Calculated properties

HSE06 gives orthorhombic lithium thallium tin telluride Li₂Tl₂SnTe₄ (space group Fmm2, no. 42) a theoretical minimum direct band gap of 1.19 eV.
PBE predicts that monoclinic cesium barium europium iodide Cs₂BaEuI₆ (space group P2₁/c, no. 14) has a theoretical minimum direct band gap of 1.32 eV.
HSE06 predicts that Cu2HfS2Cl2 (space group P-3m1) has a theoretical minimum direct band gap of 1.22 eV.
HSE06 predicts that cubic barium gallium tantalum oxide Ba₂GaTaO₆ (space group Fm-3m, no. 225) has a theoretical minimum direct band gap of 5.52 eV.